Computed values

RaGa2H6 [R3m] / N12 (remark: doubtful) / directionally averaged hole effective mass (harmonic mean): 1.338 m_0
PdNi$_2$Al [#123] / HISS (remark: doubtful: the cell isn't fully relaxed) / net magnetic moment μ: 0.3 μB per atom
Rb5NaO2Te [P4/mmm] / LAK / formation energy: -1.2 eV per atom
AlB2-type YB$_2$ / rMS-RPBEl / formation energy: -0.6 eV per atom